DFT results

## TiMoAl2 (Pmmm)
TPSS results
N(E) within ~0.2 eV of E_F: 0.547 states/eV per atom
avg. Fermi velocity v_F: 4.056 10⁵ m/s

## V4Zn5 (I4/mmm), +1.6% biaxial strain in the (001) plane, other dimensions held
DFT (PBEsol) results
N(E) within ~0.2 eV of E_F: 0.696 states/eV per atom
total energy per atom referenced to zero strain: 5.109 meV/atom
average in-plane stress (tensile positive): 4.301 GPa

## Nb2GeS (Imm2)
DFT (PBEsol) results
remark: doubtful
N(E) within ~0.2 eV of E_F: 0.196 states/eV per atom

## La2PtAu (Amm2), +3.6% shear strain between [010] and [100]
AM05 results
N(E) within ~0.2 eV of E_F: 0.806 states/eV per atom
total energy per atom referenced to zero strain: 4.238 meV/atom
σ_shear: 1.489 GPa

## TiSnS4, two-dimensional crystal, in-plane ε_xx = ε_yy = +1.2%
WC results
N(E) within ~0.2 eV of E_F: 0.131 states/eV per atom
total energy per atom referenced to zero strain: 2.071 meV/atom
mean in-plane 2D stress (positive = tensile): 0.977 N/m

## copper (Fm-3m)
r2SCAN meta-GGA results
N(E) within ~0.2 eV of E_F: 0.283 states/eV per atom
avg. Fermi velocity v_F: 11.53 10⁵ m/s
Voigt–Reuss–Hill shear modulus: 57.02 GPa
polycrystalline Young's modulus (Hill): 152.9 GPa
elastic constant C11: 198.0 GPa
elastic constant C12: 141.8 GPa
lab value: shear modulus 44 GPa (approximate value), Young's modulus 130 GPa (fcc, 298 K), C11 168 GPa (fcc, single crystal), C12 121 GPa (fcc, single crystal)

## V6GaSi (Pm-3), (001) in-plane biaxial strain of +3%
vdW-DF-cx results
N(E) within ~0.2 eV of E_F: 1.499 states/eV per atom
largest single-site spin moment (m_max): 0.002 Bohr magnetons

## ZrTiN2 (R-3m), -3.6% uniaxial strain along [11-20], other dimensions held
DFT (PBE) results
N(E) within ~0.2 eV of E_F: 0.384 states/eV per atom
total energy per atom referenced to zero strain: 21.70 meV/atom
uniaxial stress (tension positive): -18.19 GPa

## CoCu (P63/mmc), (0001) in-plane biaxial strain of +0.5%
AM05 results
N(E) within ~0.2 eV of E_F: 1.022 states/eV per atom
avg. Fermi velocity v_F: 3.090 10⁵ m/s
spin polarisation near the Fermi level: -66.18 %
largest single-site spin moment (m_max): 1.528 Bohr magnetons

## WVSe2Te2, two-dimensional crystal, uniaxial Δa/a_0 = +3%, with a the shortest lattice vector
PW91 results
N(E) within ~0.2 eV of E_F: 0.518 states/eV per atom

## Hf3BC2 (I4/mmm)
rSCAN results
N(E) within ~0.2 eV of E_F: 0.256 states/eV per atom

## TiMo3N4 (P-6m2), (11-20) in-plane biaxial strain of +3%
LAK results
N(E) within ~0.2 eV of E_F: 0.417 states/eV per atom

## fcc cadmium
DFT-LDA results
N(E) within ~0.2 eV of E_F: 0.331 states/eV per atom
elastic constant C11: 113.8 GPa
elastic constant C12: 65.35 GPa
elastic constant C44: 0.13 GPa

## Ca6AgIn (P-6m2)
DFT (PBEsol) results
remark: doubtful
N(E) within ~0.2 eV of E_F: 1.249 states/eV per atom

## ordered Ba0.5Sr0.5RuO3 (Amm2)
revPBE results
N(E) within ~0.2 eV of E_F: 0.695 states/eV per atom

## Zr3O (R-3c), +1.5% strain along [0001], no Poisson relaxation
DFT (PBE) results
remark: doubtful
N(E) within ~0.2 eV of E_F: 0.446 states/eV per atom